At the DFT-r2SCAN level, RbBTiO4 (space group F-43m) shows a volume of 15.4 Å³/atom.